r2SCAN+SOC run on Ir2Cu3Al5 (C2/m), Ag substituting for Cu (10-fold site), 1 in 12 finished: density of electronic states g(E) within roughly 0.4 eV on either side of the Fermi level = 0.307 states/eV per atom
PBEsol run on CuPd₃Pt₂ (#123) finished: density of electronic states g(E) within roughly 0.4 eV on either side of the Fermi level = 1.342 states/eV per atom, arithmetic mean of the Voigt and Reuss shear moduli = 67.89 GPa, VRH Young's modulus = 185.1 GPa, elastic tensor component C11 = 340.9 GPa, elastic tensor component C12 = 144.4 GPa, elastic tensor component C13 = 199.1 GPa
HSE06 run on Sc₇Se₁₂Te₂Y₇ (#146), long dopant–dopant distance finished: density of electronic states g(E) within roughly 0.4 eV on either side of the Fermi level = 0.478 states/eV per atom
r²SCAN run on GeRu₃Si₂Ta₃ (#189) finished: density of electronic states g(E) within roughly 0.4 eV on either side of the Fermi level = 0.555 states/eV per atom
PBEsol run on F₇KTi₂ (#65), neutral native Ti interstitial, 30-atom simulation cell finished: density of electronic states g(E) within roughly 0.4 eV on either side of the Fermi level = 0.383 states/eV per atom, spin polarization near the Fermi level = 83.07 %, net spin magnetization integrated over the cell = 8 μ_B, largest local spin magnetic moment μ_spin = 0.974 μ_B
HSE06 run on Mo₅W₂ (#139), neutral vacant W site, 35-atom simulation cell finished: density of electronic states g(E) within roughly 0.4 eV on either side of the Fermi level = 0.434 states/eV per atom
HSE03 run on AgHfZr (#129), neutral interstitial O, 24-atom simulation cell finished: density of electronic states g(E) within roughly 0.4 eV on either side of the Fermi level = 0.679 states/eV per atom
TM run on AuLa₂Mg₄Pd (#38) finished: density of electronic states g(E) within roughly 0.4 eV on either side of the Fermi level = 0.613 states/eV per atom
GAM run on In₅Ti₂ (#127) finished: density of electronic states g(E) within roughly 0.4 eV on either side of the Fermi level = 0.670 states/eV per atom
vdW-DF run on L21 AlNbRu₂, Ru-site Sb, 25% Sb doping finished: density of electronic states g(E) within roughly 0.4 eV on either side of the Fermi level = 0.491 states/eV per atom
HSE06 run on Y3PdIn2Al3 (P31m) finished: density of electronic states g(E) within roughly 0.4 eV on either side of the Fermi level = 0.248 states/eV per atom
HISS run on Sc3Ru2Pt (P-3m1) finished: density of electronic states g(E) within roughly 0.4 eV on either side of the Fermi level = 0.336 states/eV per atom
r²SCAN run on In₃LaY₂ (#123) finished: density of electronic states g(E) within roughly 0.4 eV on either side of the Fermi level = 0.563 states/eV per atom
MS1 run on Ba3Sr3La2In8 (I4/mmm) finished: density of electronic states g(E) within roughly 0.4 eV on either side of the Fermi level = 0.637 states/eV per atom
HISS run on Se₃Te₄Y₈Zn (#166), neutral Te on the Y site (next to 3 Se and 3 Te), 32-atom simulation cell finished: density of electronic states g(E) within roughly 0.4 eV on either side of the Fermi level = 0.252 states/eV per atom
mBEEF run on B₄HfNb₅ (#83) finished: density of electronic states g(E) within roughly 0.4 eV on either side of the Fermi level = 0.394 states/eV per atom, ΔH_mix relative to Nb₃B₂ (P4/mbm) and Hf₃B₂ (P4/mbm) = 12.87 meV atom⁻¹